First-principles data

* isolated C atom on unsupported monolayer WSe2 (1H phase) with one upper-surface Se vacancy: r2SCAN+rVV10 (remark: bonds of the sheet break open; only between two bound sites, not for getting free) zero-point correction to the barrier to pass through the sheet from where it lands (from above) -0.02 eV
* one Br atom on free-standing graphene with a four-atom hole (one C and its three neighbours): r2SCAN+rVV10 (remark: bonds of the sheet break open) zero-point energy correction to the permeation barrier from the adsorption site 0.02 eV
* isolated P atom on free-standing pristine single-layer 1H-WS2: r2SCAN+rVV10 (remark: the atom probably desorbs more easily than it passes) zero-point energy correction to the permeation barrier from the adsorption site 0.04 eV
* single Cl atom on free-standing graphene, divacancy with 4 rim C → O substitutions: r2SCAN+rVV10 (remark: bonds of the sheet break open; the atom probably desorbs more easily than it passes) zero-point energy correction to the permeation barrier from the adsorption site 0.01 eV
* single F atom on free-standing graphene, divacancy with 4 rim C → N substitutions: r2SCAN+rVV10 (remark: the atom probably desorbs more easily than it passes) zero-point energy correction to the permeation barrier from the adsorption site 0.01 eV
* one O atom on freestanding h-BN monolayer with a 4-atom nanopore (one N and its 3 nearest neighbours missing): r2SCAN+rVV10 (remark: bonds of the sheet break open; only between two bound sites, not for getting free; leaving the opening costs more) zero-point energy correction to the permeation barrier from the adsorption site -0.01 eV